Computed values

Q: What does RPBE give for ScN (Fm-3m) (in tension along [110], other stresses relaxed)?
A: The true tensile stress (at 1% tensile strain) is 3.46 GPa, the true tensile stress (at 2.5% tensile strain) is 8.31 GPa and the true tensile stress (at 5% tensile strain) is 15.4 GPa.